First-principles data

formula & symmetry & observed & theory & B$_0$ [GPa] \\
\hline
ordered LaIn$_{0.5}$Ga$_{0.5}$ & Fm$\bar{3}$m, #225 & - & PET-OMat-S (machine-learned potential) & 49 \\
Ni$_5$Pt$_3$ & R3m, #160 & - & MEAM (force field) & 222 \\
AlLa$_3$S$_6$ & R3, #146 & - & DFT-r2SCAN & 61 \\
TiIr & Cmcm & - & SevenNet-l3i5 (machine-learned potential) & 227 \\
La3Mo2WN6 & C2/m & - & PET-OMAD-S (machine-learned potential) & 128 \\
MgCa$_3$F$_8$ & Immm, #71 & - & DFT-r2SCAN & 77 \\
AlBPSb & P3m1, #156 & - & PET-OMAD-S (machine-learned potential) & 87 \\
AlCo$_4$Si$_3$Ge$_4$ & I$\bar{4}$2m, #121 & - & PET-OMat-S (machine-learned potential) & 130 \\
NiPdPt$_2$Fe$_2$ & Cm, #8 & - & EAM (force field) & 202 \\
GaCuBr$_4$ & I$\bar{4}$, #82 & - & SevenNet-0 (machine-learned potential) & 6 \\
SnZnCuNaS$_4$ & I$\bar{4}$, #82 & - & PET-MAD-S 1.6 (machine-learned potential) & 56 \\
Ta & Im-3m & bulk modulus = 196.3 GPa (bcc, polycrystal, 298 K) & DFT-HSE06 & 203 \\
PtPd$_3$Fe$_{12}$ & Im$\bar{3}$m, #229 & - & DFT-PBEsol & 194 \\
GaZnMg & P$\bar{6}$m2, #187 & - & PET-OMat-S (machine-learned potential) & 58 \\
Mo4Se5Te3 & Cm & - & PET-MAD-S 1.6+D3(BJ) (machine-learned potential) & 42 \\
GaAlSSe$_2$ & Cc, #9 & - & PET-MAD-S 1.6 (machine-learned potential) & 33 \\